With r²SCAN+rVV10, we obtain for CaPtO3 (110) [Cmcm] on CsS (101) [Immm] an ideal work of separation of 0.96 J/m^2, a minimum distance across the interface d_min of 2.40 Å and an interface dipole potential of 3.57 eV.
With r²SCAN+rVV10, we obtain for PtCoO2 (11-20) [R-3m] on CoF2 (100) [P4_2/mnm] (remark: this method failed a lab check: work of separation) an ideal work of separation of 1.80 J/m^2.
Calculations on ZrN (100) [Fm-3m] on FeBO3 (10-14) [R-3c] with r²SCAN+rVV10 yield a minimum distance across the interface d_min of 2.04 Å and an interface dipole potential of -3.51 eV.
With r²SCAN+rVV10 with HSE06 band edges, we obtain for RuSi (110) [P2_13]/ZnS (110) [F-43m] a valence band offset Ev(RuSi) − Ev(ZnS) of 1.57 eV and a conduction band offset Ec(RuSi) − Ec(ZnS) of -1.14 eV.
With DFT (r2SCAN), we obtain for a ScSi contact on Si (110), with C segregated at the interface an interfacial energy of 1.17 J/m^2.
Calculations on InGaP2 (112) [P-4m2] [zincblende (110)] on AlP (110) [F-43m] with r²SCAN+rVV10 yield an ideal work of separation of 2.10 J/m^2, a minimum distance across the interface d_min of 2.35 Å and an interface dipole potential of -0.07 eV.
Calculations on P42/mnm TiO2(110) on P63/mmc TlInS2(0001) with r²SCAN+rVV10 with HSE06 band edges yield a valence band offset Ev(TiO2) − Ev(TlInS2) of -2.76 eV and a conduction band offset Ec(TiO2) − Ec(TlInS2) of -0.17 eV.
Calculations on Cmcm ZrSi2(021) on P21/c Pb2O3(10-1) with r²SCAN+rVV10 (remark: this method failed a lab check: work of separation) yield an ideal work of separation of 3.52 J/m^2.
Calculations on amorphous SiO2/largely crystalline HfO2 with an oxide layer of 75% Sn and 25% C with r²SCAN with HSE06's opening (remark: a learned potential made the glass) yield a computed energy gap of the slab of 3.706 eV.
Calculations on Cl interstitial at the MoSi2/Si interface with MoSi2(001) ∥ Si(110) (0.8×10¹⁴/cm²) with DFT (r2SCAN) (remark: another sort of site lies lower; the contact is strongly strained; an idealized interface; this method failed its lab check) yield a solute segregation energy ΔE_seg referenced to a bulk-like site in Si of -2.13 eV and a segregation energy E_seg from the MoSi2 interior of -6.39 eV.
With r²SCAN with HSE06 band edges, we obtain for a VNi2Ga contact on 6H-SiC (000-1) (remark: this method failed its lab check) an electron injection barrier of 1.25 eV and a hole injection barrier of 1.66 eV.
Calculations on a NiAl (110)/N-terminated tungsten carbide-structured TaN (10−12) stack with r²SCAN+rVV10 yield an ideal work of separation of 2.05 J/m^2, a work of adhesion (lesser of the work of separation and twice the metal surface energy) of 2.05 J/m^2, an equilibrium contact angle of 88 deg and an interface distance d_int of 1.35 Å.
Calculations on Ir(001) on Nb2C(01−11) (anti-CdI2 structure) with r²SCAN+rVV10 (remark: this method failed its lab check) yield an ideal work of separation of 5.23 J/m^2, a work of adhesion (lesser of the work of separation and twice the metal surface energy) of 5.23 J/m^2 and an equilibrium contact angle of 62 deg.
Calculations on Sn (101) [I4_1/amd] on NbAs2 (10-1) [C2/m] with r²SCAN+rVV10 yield an ideal work of separation of 1.06 J/m^2, a minimum distance across the interface d_min of 2.70 Å and a work function difference (Sn minus NbAs2) of -1.03 eV.
Calculations on monolayer SnS on Ag(100) with r²SCAN+rVV10 yield a work of separation without relaxation of 0.846 J/m^2, a vertical distance between the monolayer and the surface of 2.621 Å, a contact work function of 4.254 eV and a vacuum level shift on adding the 2D layer of -0.363 eV.
With r²SCAN+rVV10 with HSE06 band edges, we obtain for Ba2OTe (001) [P4/nmm]/Ca2GeO4 (100) [Pnma] a valence band offset Ev(Ba2OTe) − Ev(Ca2GeO4) of 2.49 eV and a conduction band offset Ec(Ba2OTe) − Ec(Ca2GeO4) of -0.55 eV.
With DFT (r2SCAN), we obtain for N_(Ge,Si) at the Ti5Si3(0001)/Si0.5Ge0.5(111) interface (0.63×10¹⁴/cm²) (remark: another sort of site lies lower; an idealized interface; this method failed its lab check) an n-SBH shift relative to the undoped interface of -0.02 eV.
Calculations on a RuGa contact on 6H-SiC (0001) with DFT (r2SCAN) yield an interfacial energy of 1.53 J/m^2.
With r²SCAN with hybrid band edges, after melting in r²SCAN, we obtain for amorphous Hf0.6Zr0.4O2 in contact with InGaAs2 (remark: this method failed its lab check) a ΔEc (Hf0.6Zr0.4O2 relative to InGaAs2) of 2.59 eV and a ΔEv (barrier for holes) of 2.687 eV.
With r²SCAN+rVV10, we obtain for PrMg2 (100) [Fd-3m] on Si3Ge (110) [P-4m2] [diamond structure (100)] (remark: this method failed a lab check: work of separation) an ideal work of separation of 2.34 J/m^2.
With r²SCAN+rVV10, we obtain for Pm-3m VRh3(100) on Pnma Cd2GeAs4(001) (remark: this method failed a lab check: work of separation) an ideal work of separation of 2.59 J/m^2.
Calculations on α-FeSi2 on Si(111), with segregated Se with DFT (r2SCAN) yield an interfacial energy of 1.33 J/m^2.
Calculations on a Mo5Si3 contact on Si (111), with Bi segregated at the interface with DFT (r2SCAN) yield an interfacial energy of 1.46 J/m^2.
Calculations on a MoTe2/GeH van der Waals heterostructure with r²SCAN+rVV10 with HSE06 band edges yield a conduction band offset Ec(MoTe2) − Ec(GeH) of -0.554 eV.